DFT results

Task: estimate the DFT (r2SCAN) result for interstitial P diffusion in IrO₂ (P4₂/mnm) (highest saddle point along the three-dimensional migration path, P with 3 O in its first coordination shell).
Answer: d_min(P-O) 1.55 angstrom, distance from P to the nearest ideal O lattice site 1.51 angstrom and P jump distance 1.65 angstrom